Calculated properties

Ru(101̄1) with adsorbed CH₃C(O)O by rev-vdW-DF2 → shortest O–Ru bond length between adsorbate and surface 2.06 Å, longest carbon-hydrogen bond length in the adsorbate 1.10 Å, d_C–C of the adsorbed species 1.50 Å, C–O bond length in the adsorbate 1.27 Å